Computed values

Formula, Space group, Case, Functional, Remark, Result
the reaction W(OH)Cl4* → WOCl4* + H* on Si-terminated tetragonal WSi2(112), -, -, harmonic transition-state theory on RPBE//rev-vdW-DF2, "only an estimate, as no saddle converged", "log10(k_rev/s⁻¹) at 300 °C, per site at unit coverages 1.3"
IGZO, P2/m, "Zn-on-In antisite defect, Ga and Zn ordered in rows, charge 0, spin 1/2, on the In site with 6 O at a mean 2.19 Å, about C2h symmetry, nucleus: O with 1 Ga at 1.90 Å and 2 In at 2.16 Å, 2.82 Å from the atom with the most spin, mean of 2 alike", DD-PBE0 on HSE06 geometries, -, isotropic hyperfine parameter a for ¹⁷O 5.77 MHz; A_dip(¹⁷O) (A∥ = A_iso + 2A_dip) 0.24 MHz; quadrupolar coupling constant χ of oxygen-17 -2.40 MHz; ∫(ρ↑ − ρ↓) dV over the atom's Voronoi cell -0.005 electrons
gaseous YCl2(SMe), -, name: dichloro(methanethiolato)yttrium, ωB97M-V//ωB97X-D3(BJ), -, energy change of the cation on relaxation from the neutral geometry -0.68 eV; energy change on structural relaxation of the anion after vertical electron attachment -0.14 eV
nickel monophosphide, Pbca, "geometry optimized at the r²SCAN level, axis convention a < c < b", DFT-PBEsol, -, areal ballistic conductance for transport normal to the (111) plane 0.312 ×10¹⁵ S/m²
SiI3N(C(CH3)(NCH3))(CH3) adsorbed on Si-terminated MnP-type RhSi(011) (axes b < a < c), -, -, detailed balance with unit sticking on optB88-vdW//rev-vdW-DF2, "the same calculation in rev-vdW-DF2 missed its lab check on binding energies; a lower, chelated state may have been missed", base-10 logarithm of the desorption rate constant in s⁻¹ at 200 °C 3.4; base-10 logarithm of the desorption rate constant in s⁻¹ at 300 °C 6.4; base-10 logarithm of the desorption rate constant in s⁻¹ at 400 °C 8.4
clean (110) surface of molybdenum, -, "Cl atom (bonded to 3 Mo of the surface) of adsorbed atomic Cl, at a coverage of 0.89/nm²", RPBE ΔSCF on r2SCAN+rVV10 geometries, not checked against measurements, Cl 2p3/2 XPS chemical shift referenced to Cl bonded to H in the free HCl molecule after addition of the adsorbate-free surface's work function -3.55 eV
diamond cubic silicon, -, "Al–Fe complex (Al_{Si}–Fe_{i}), charge +1, spin 2, about Cs symmetry, nucleus: Si with 4 Si at 2.34 to 2.36 Å, 4.81 Å from the atom with the most spin, mean of 2 alike", DD-PBE0 on HSE06 geometries, the isotropic part lacks core polarization, Fermi-contact hyperfine coupling a for silicon-29 -2.75 MHz; ²⁹Si dipolar hyperfine coupling T (A∥ = a_iso + 2T) -1.46 MHz
perovskite SrTiO3 with 4 Ca for Sr in 8 formula units, -, "one quasi-random cell, stress-free, space group Pmm2, pseudocubic axes a ≤ b ≤ c", DFT (LDA), "not checked against measurements; the perovskite cell's tilts and polarity may come from its cation order; the cell is polar, so this may be a frozen ferroelectric's response; omits the quantum motion that keeps real SrTiO3 non-polar; includes local shifts around the defects", polarization estimated from nominal ionic charges 26.7 μC/cm2
zinc blende Si0.5Ge0.5, -, "vacancy–H complex (v_{Si}–H_{i}), an ordered alloy, charge -3, atom: Si with 4 Ge at 2.40 to 2.42 Å, 3.8 Å from the defect", HSE06 ΔSCF on r2SCAN geometries, such values missed their lab check; one k-point can split like atoms by about 0.3 eV; the frozen core may make Si's shifts 10 to 20% too large, Si 2p binding energy shift with respect to the pristine bulk -0.94 eV
polar o-ZrO2 with 6.25% of the cations replaced by Gd and 1.56% of the O sites left vacant as compensation, -, "(001) film, +3% biaxial strain, Zr30Gd2O63 SQS cell, single domain, axis 1 = long axis, axis 3 ∥ P (fluorite reference)", DFT-r2SCAN, not checked against measurements, "d33,eff of a clamped film along the film normal -7.20 pm/V"
Ti(CH3CH(CH3)O)(NH2)* + H* → Ti(NH2)* + CH3CH(CH3)OH* on the N/Ti-terminated TiN(100) surface, -, -, harmonic transition-state theory on optB88-vdW//rev-vdW-DF2, the same calculation in rev-vdW-DF2 missed its lab check on barriers, "log₁₀(k_1/s⁻¹), forward step, per site with θ = 1 for each adsorbed reactant, T = 200 °C -14.5; log₁₀(k_1/s⁻¹), forward step, per site with θ = 1 for each adsorbed reactant, T = 300 °C -9.6; log₁₀(k_1/s⁻¹), forward step, per site with θ = 1 for each adsorbed reactant, T = 400 °C -6.2; log10(k_rev/s⁻¹) at 300 °C, per site at unit coverages 10.0"
single W adatom on bare wurtzite ZnO(10-10), -, unreacted on the surface, DFT-PBEsol, the same calculation in r2SCAN+rVV10 missed its lab check; rests on an intact structure that is metastable against reacting with the surface, "−E_ads, relative to the free atom (positive for stable adsorption) 2.86 eV"
neutral B atom interacting with a neutral Re atom in vacuum, -, "lowest electronic state found, relative to the separated-atom limit", scalar-relativistic r2SCAN, not checked against measurements, pair interaction energy at an interatomic distance of 0.5 Å 582.2 eV; pair interaction energy at an interatomic distance of 0.6 Å 325.7 eV
gaseous AlCl2(OtBu), -, name: (tert-butoxo)dichloroaluminium, binary-encounter-Bethe (BEB) theory on Hartree-Fock orbitals with an ωB97M-V threshold, not checked against measurements, ionization rate constant K_iz for Maxwellian electrons at T_e = 2 eV 2.7e-16 m³/s; ionization rate constant K_iz for Maxwellian electrons at T_e = 3 eV 2.8e-15 m³/s; ionization rate constant K_iz for Maxwellian electrons at T_e = 5 eV 2.2e-14 m³/s; ionization rate constant K_iz for Maxwellian electrons at T_e = 10 eV 1.3e-13 m³/s
gas-phase reaction Si(OMe)3(OEt) → SiH(OMe)3 + MeCHO, -, -, PBE0-D3(BJ), not checked against measurements, "heat of reaction at 298 K (ΔH, negative if exothermic) 185.7 kJ mol⁻¹; reaction entropy at a temperature of 298 K and a pressure of 1 bar 184 J/(mol K)"
La-doped wurtzite AlN with La on 33.3% of cation sites, -, "(0001) growth plane, +3% biaxial strain, disorder represented by a single quasi-random Al32La16N48 supercell", r2SCAN+rVV10, -, "cell volume divided by the number of cation sites 27.59 Å3; ratio of the c to the a lattice parameter 1.514; average internal structural parameter u 0.3939; average in-plane normal stress, (σ_1 + σ_2)/2, tension positive 6.0 GPa"